{"formula": "hydroxylated hexagonal La2O3(0001) surface with 10.0 OH/nm²", "case": "band of the bend of OH bonded to three La (the 3rd highest in wavenumber of 3 such; 2 modes per cell) at the reacting site after the step O-HfCl3* + H2O → O-HfCl2(OH)* + HCl (earlier: HfCl4 binds at O-H and loses Cl as HCl), lateral cell size 1.2 nm²", "xc": "r2SCAN+rVV10", "remark": "such values missed their lab check in r2SCAN+rVV10; one of several forms of this termination; the product may have lower forms; less sure, as it couples to atoms that were held", "intensity-weighted centroid of the harmonic frequencies [1/cm]": 581, "ω_harm (D in place of H) [1/cm]": 430}
{"formula": "a-InGaZnO4 (6.9 OH/nm²)", "case": "band of the twist of SiH2 bonded to two O (mixed with the bend of OH bonded to two Zn; one mode per cell) at the reacting site after the step O-H* + O-SiH3* → (O)2SiH2* + H2 (earlier: SiH3(NiPr2) binds at O-H and loses NiPr2 as HNiPr2), lateral cell size 1.2 nm²", "xc": "rev-vdW-DF2", "remark": "such values missed their lab check in r2SCAN+rVV10; one small patch, and a learned potential made the glass; the product may have lower forms", "harmonic wavenumber [1/cm]": 713}
{"formula": "OH-covered monoclinic HfO2(-111) (2.3 terminal OH nm⁻², 2.3 bridging OH nm⁻²)", "case": "loss peak (mostly the O-H stretch of OH bonded to Hf) in the infrared difference spectrum (after less before, reacting groups only, field normal to the surface, 20 cm-1 line width) of the step O-H* + Si(nPr)Cl3 → O-Si(nPr)Cl2* + HCl, lateral cell size 1.3 nm²", "xc": "r2SCAN+rVV10", "remark": "such values missed their lab check in r2SCAN+rVV10; the product may have lower forms", "harmonic wavenumber [1/cm]": 3809}
{"formula": "β-Si3N4(0001) with NH2 and NH coverages of 6.0 and 6.0 nm⁻²", "case": "gain peak (mostly the symmetric N-H stretch of weakly hydrogen-bonded NH2 bonded to Si) in the infrared difference spectrum (after less before, reacting groups only, field normal to the surface, 20 cm-1 line width) of the step N-H* + RuCp2 → N-Ru(C5H5)* + CpH, lateral cell size 1.5 nm²", "xc": "r2SCAN+rVV10", "remark": "such values missed their lab check in r2SCAN+rVV10; the product may have lower forms", "harmonic wavenumber [1/cm]": 3455}
{"formula": "hydroxylated α-Al2O3(0001) surface with 15.3 bridging OH groups per nm²", "case": "band of the bend of OH bonded to two Al (the 3rd highest in wavenumber of 3 such; 4 modes per cell) at the reacting site after the step O-H* + O-MoF5* → (O)2MoF4* + HF (earlier: MoF6 binds at O-H and loses F as HF), lateral cell size 1.4 nm²", "xc": "GGA-PBEsol", "remark": "such values missed their lab check in r2SCAN+rVV10; the product may have lower forms", "intensity-weighted centroid of the harmonic frequencies [1/cm]": 802}
{"formula": "clean Ru(0001)", "case": "band of the C-H stretch of CH3 bonded to N (the 5th highest in wavenumber of 7 such; 2 modes per cell) at the reacting site after the step Ta(NMe2)5 → Ta(NMe2)4* + NMe2*, lateral cell size 1.0 nm²", "xc": "r2SCAN+rVV10", "remark": "such values missed their lab check in r2SCAN+rVV10; the product may have lower forms", "intensity-weighted centroid of the harmonic frequencies [1/cm]": 2897, "Morse-estimated fundamental ν_01 [1/cm]": 2774, "ω_harm (D in place of H) [1/cm]": 2090}
{"formula": "diamond-cubic Ge", "sg": "Fd-3m", "case": "B on Ge's site next to Sb on Ge's site, at the measured lattice, charge 0, C3v symmetry, local vibrational mode: the highest of 2, 2-fold degenerate", "xc": "RPBE", "vibrational wavenumber in the harmonic approximation using a cell with 64 sites and a single k point [1/cm]": 572}
{"formula": "h-BN", "sg": "P63/mmc", "case": "N on B's site next to interstitial H, at the measured lattice, charge 0, Cs symmetry, local vibrational mode: the only one, mainly a stretch of N-H", "xc": "RPBE", "harmonic wavenumber [1/cm]": 3563}